Calculated properties

Calculations on the gas-phase dissociative electron attachment e⁻ + GeMe2I → GeMe2⁻ + I with PBE0-D3(BJ)//ωB97X-D3(BJ) (remark: not checked against measurements) yield a thermochemical threshold at 0 K of 1.51 eV.
With ωB97M-V//ωB97X-D3(BJ), we obtain for the gas-phase dissociative electron attachment e⁻ + RuMeF3 → RuF3 + CH3⁻ (remark: not checked against measurements; a ground state's spin is unsure) a thermochemical threshold at 0 K of 1.97 eV.
With PBE0-D3(BJ)//ωB97X-D3(BJ), we obtain for the electron-induced dipolar dissociation of gaseous SbHCl2 into H⁻ and SbCl2⁺ (remark: not checked against measurements) a thermochemical threshold at 0 K of 10.24 eV.
With r²SCAN-D4//ωB97X-D3(BJ), we obtain for the gas-phase dissociative ionization e⁻ + Rh(Me-amd)2 → Rh(Me-amd) + Me-amd⁺ (rearranged) + 2 e⁻ (Me-amd: N,N'-dimethylacetamidinato) (remark: not checked against measurements; a ground state's spin is unsure) a thermochemical threshold at 0 K of 12.38 eV.
Calculations on the gas-phase electron–RuOCl collision process yielding the RuO⁺ fragment ion, a neutral Cl atom and 2 free electrons with PBE0-D3(BJ)//ωB97X-D3(BJ) (remark: not checked against measurements; a ground state's spin is unsure) yield a thermochemical threshold at 0 K of 12.41 eV.
Calculations on the reaction SeO2F(g) + e⁻ → SeO2(g) + F⁻(g) with B2GP-PLYP-D3(BJ)//ωB97X-D3(BJ) (remark: not checked against measurements) yield a thermochemical threshold at 0 K of -1.76 eV.
Calculations on the gas-phase dissociative ionization e⁻ + Ge(OEt)2 → Ge(OEt) + OEt⁺ (rearranged) + 2 e⁻ with ωB97M-V//ωB97X-D3(BJ) (remark: not checked against measurements) yield a thermochemical threshold at 0 K of 10.16 eV.
Calculations on the gas-phase dissociative electron attachment e⁻ + Mg(NMe2)(OH) → Mg(OH)⁻ + NMe2 with ωB97M-V//ωB97X-D3(BJ) (remark: not checked against measurements) yield a thermochemical threshold at 0 K of 1.71 eV.
With B2GP-PLYP-D3(BJ)//ωB97X-D3(BJ), we obtain for the gas-phase dissociative ionization e⁻ + RuCp(CO) → RuCp⁺ + CO + 2 e⁻ (remark: not checked against measurements) a thermochemical threshold at 0 K of 8.08 eV.
With CCSD(T)//ωB97X-D3(BJ), we obtain for the gas-phase electron–NClBr2 collision process yielding the NBr2⁺ fragment ion, a neutral Cl atom and 2 free electrons (remark: not checked against measurements) a thermochemical threshold at 0 K of 11.10 eV.
Calculations on the gas-phase ion-pair formation e⁻ + SnMeCl3 → SnMeCl2⁺ + Cl⁻ + e⁻ with CCSD(T)//ωB97X-D3(BJ) (remark: not checked against measurements) yield a thermochemical threshold at 0 K of 8.07 eV.
With r²SCAN-D4//ωB97X-D3(BJ), we obtain for Cl⁺ fragment ion production via e⁻ + TaF3Cl2 → TaF3Cl + Cl⁺ + 2e⁻ in the gas phase (remark: not checked against measurements) a thermochemical threshold at 0 K of 17.32 eV.
Calculations on IrF(CO)⁻ formation through loss of neutral CO in DEA to gaseous IrF(CO)2 with B2GP-PLYP-D3(BJ)//ωB97X-D3(BJ) (remark: not checked against measurements) yield a thermochemical threshold at 0 K of -0.47 eV.
With CCSD(T)//ωB97X-D3(BJ), we obtain for the reaction InF(NH2)(g) + e⁻ → In(NH2)(g) + F⁻(g) (remark: not checked against measurements) a thermochemical threshold at 0 K of -0.25 eV.
With PBE0-D3(BJ)//ωB97X-D3(BJ), we obtain for the reaction TiClBr(g) + e⁻ → TiBr(g) + Cl⁻(g) (remark: not checked against measurements) a thermochemical threshold at 0 K of 1.41 eV.
Calculations on the gas-phase dissociative electron attachment e⁻ + Zr(vinyl)(OMe)3 → Zr(vinyl)(OMe)2 + OCH3⁻ with B2GP-PLYP-D3(BJ)//ωB97X-D3(BJ) (remark: not checked against measurements) yield a thermochemical threshold at 0 K of 3.53 eV.
Calculations on the reaction MnH(CO)2(g) + e⁻ → Mn(CO)2(g) + H⁻(g) with B2GP-PLYP-D3(BJ)//ωB97X-D3(BJ) (remark: not checked against measurements; a ground state's spin is unsure; spin-contaminated) yield a thermochemical threshold at 0 K of 1.52 eV.
Calculations on Cl atom elimination from V(SiH3)Cl3 upon gas-phase electron capture to leave the V(SiH3)Cl2⁻ anion with ωB97M-V//ωB97X-D3(BJ) (remark: not checked against measurements; unsure, as CCSD(T) disagrees) yield a thermochemical threshold at 0 K of 0.48 eV.
With r²SCAN-D4//ωB97X-D3(BJ), we obtain for the gas-phase ion-pair formation e⁻ + NEt3 → CH3CHN(CH2CH3)2⁺ + H⁻ + e⁻ (parent molecule: triethylamine) (remark: not checked against measurements) a thermochemical threshold at 0 K of 7.90 eV.
With PBE0-D3(BJ)//ωB97X-D3(BJ), we obtain for the gas-phase electron–VOBr collision process yielding the VBr⁺ fragment ion, a neutral O atom and 2 free electrons (remark: not checked against measurements) a thermochemical threshold at 0 K of 13.64 eV.
With B2GP-PLYP-D3(BJ)//ωB97X-D3(BJ), we obtain for the gas-phase dissociative ionization e⁻ + AlBr3(thf) → AlBr3 + THF⁺ + 2 e⁻ (thf: tetrahydrofuran) (remark: not checked against measurements) a thermochemical threshold at 0 K of 10.93 eV.
Calculations on dissociative electron capture by Pd(O2CH)2 in the gas phase giving Pd(O2CH) + O2CH⁻ with PBE0-D3(BJ)//ωB97X-D3(BJ) (remark: not checked against measurements) yield a thermochemical threshold at 0 K of -0.10 eV.
With PBE0-D3(BJ)//ωB97X-D3(BJ), we obtain for the gas-phase dissociative ionization e⁻ + Ir(MeCp)(C4H6) → Ir(C4H6) + MeCp⁺ + 2 e⁻ (ligand: butadiene) (remark: not checked against measurements; a ground state's spin is unsure) a thermochemical threshold at 0 K of 13.33 eV.
Calculations on the gas-phase dissociative ionization e⁻ + ZrMeF2 → ZrMeF⁺ + F + 2 e⁻ with ωB97M-V//ωB97X-D3(BJ) (remark: not checked against measurements) yield a thermochemical threshold at 0 K of 13.56 eV.
Calculations on the gas-phase ion-pair formation e⁻ + GeMe3F → GeMe2F⁺ + CH3⁻ + e⁻ with CCSD(T)//ωB97X-D3(BJ) (remark: not checked against measurements) yield a thermochemical threshold at 0 K of 10.52 eV.
With CCSD(T)//ωB97X-D3(BJ), we obtain for the gas-phase electron–SbClBr2 collision process yielding the SbBr2⁺ fragment ion, a neutral Cl atom and 2 free electrons (remark: not checked against measurements) a thermochemical threshold at 0 K of 11.35 eV.
Calculations on the gas-phase dissociative ionization e⁻ + Co(EtCp)H → Co(EtCp) + H⁺ + 2 e⁻ with ωB97M-V//ωB97X-D3(BJ) (remark: not checked against measurements) yield a thermochemical threshold at 0 K of 16.47 eV.
Calculations on the gas-phase dissociative ionization e⁻ + Zn(nPr) → Zn⁺ + nPr + 2 e⁻ with B2GP-PLYP-D3(BJ)//ωB97X-D3(BJ) (remark: not checked against measurements) yield a thermochemical threshold at 0 K of 9.76 eV.
Calculations on the electron-induced dipolar dissociation of gaseous MoH(CO)5 into H⁻ and Mo(CO)5⁺ with B2GP-PLYP-D3(BJ)//ωB97X-D3(BJ) (remark: not checked against measurements) yield a thermochemical threshold at 0 K of 9.27 eV.
With ωB97M-V//ωB97X-D3(BJ), we obtain for the gas-phase dissociative ionization e⁻ + MoCp2Me → MoCp2⁺ + CH3 + 2 e⁻ (remark: not checked against measurements) a thermochemical threshold at 0 K of 7.66 eV.
Calculations on electron-impact ion-pair formation from gas-phase N2H giving N⁺ and NH⁻ (parent molecule: diazenyl radical) with B2GP-PLYP-D3(BJ)//ωB97X-D3(BJ) (remark: not checked against measurements; the neutral has a lower form) yield a thermochemical threshold at 0 K of 20.12 eV.
With ωB97M-V//ωB97X-D3(BJ), we obtain for the gas-phase dissociative electron attachment e⁻ + PCl2(OSiMe3) → PCl(OSiMe3) + Cl⁻ (remark: not checked against measurements) a thermochemical threshold at 0 K of 0.00 eV.